Simulation summary

Co at the grain boundary of a Σ7 (321)[-111] symmetric tilt bicrystal of fcc Ir (substitutional (Ir replaced), solute loading 1.21 atoms per nm²) was studied in LDA + Landauer transport (remark: the same calculation in r2SCAN missed its lab check on pure metals' clean boundaries; what a magnetic solute adds depends strongly on the functional; may not be converged), where its change in specific resistance relative to the clean grain boundary equals 0.023 fΩ m², its AR equals 0.737 fΩ m², its average reflection probability R equals 59.9 % and its ballistic Landauer conductance per unit area equals 0.8124 ×10¹⁵ S/m². Σ3 (111)[1-10] symmetric tilt grain boundary of CsCl-structured NiAl with substitutional Ru on Al sites (3.52 solute atoms/nm²) was studied in LAK + Landauer transport (remark: the same calculation in r2SCAN missed its lab check on pure metals' clean boundaries; may not be converged), where its change in specific resistance relative to the clean grain boundary equals 0.178 fΩ m², its AR equals 0.896 fΩ m², its average reflection probability R equals 49.1 % and its ballistic Landauer conductance per unit area equals 0.5483 ×10¹⁵ S/m². Within LAK + Landauer transport, Zn on the Al site at the (112)[1-10] symmetric tilt grain boundary of θ-CuAl2 (1.21 solute atoms/nm²) (remark: the same calculation in r2SCAN missed its lab check on pure metals' clean boundaries; may include another fault beside the boundary; a lower structure may exist; may not be converged) is found to have a change in specific resistance relative to the clean grain boundary of -0.009 fΩ m², an AR of 0.604 fΩ m², an average reflection probability R of 37.0 % and a ballistic Landauer conductance per unit area of 0.6132 ×10¹⁵ S/m². Ta at the (114)[1-10] Σ9 STGB of fcc Cu (substitutional (Cu replaced), solute loading 3.69 atoms per nm²) was studied in r2SCAN + Landauer transport (remark: this method missed its lab check on pure metals' clean boundaries; a lower structure may exist; may not be converged), where its change in specific resistance relative to the clean grain boundary equals 0.392 fΩ m², its AR equals 0.509 fΩ m², its average reflection probability R equals 36.6 % and its ballistic Landauer conductance per unit area equals 0.7180 ×10¹⁵ S/m².